Computed values

[rev-vdW-DF2] In₈Se₃ [R-3m, No. 166], on the lattice of Bi8Se3: mean density of states in a window of roughly ±0.4 eV centred on E_F = 0.488 states/eV per atom